Calculations on CsAuO in I4/mmm with HSE06+D3 yield a net spin moment of 0.00 Bohr magnetons per atom.

Calculations on WC-type zirconium monosulfide with r2SCAN yield an incompressibility of 147 GPa.